Simulation summary

Si4GeSn3 (space group No. 38), neutral Si monovacancy (site 1 of 3), pure-element reservoirs, 32-atom supercell | mBEEF (remark: doubtful: it includes the strain energy of another functional's geometry) | energy of formation 1.74 eV
NbAu2Ag (space group No. 123), (110)-oriented surface, 6.1 Å thick | r2SCAN | density of states within about 0.2 eV of the Fermi energy 0.616 states/eV per atom